Simulation summary

compound  space group  theory  remark  result
Co2O(SO4)  I41/amd  r2SCAN+rVV10  -  density 4.32 g/cm³
CaK2S5Y2  R3m, no. 160  r2SCAN+rVV10  the crystal is unstable  energy to give off solid S 3.96 eV per S atom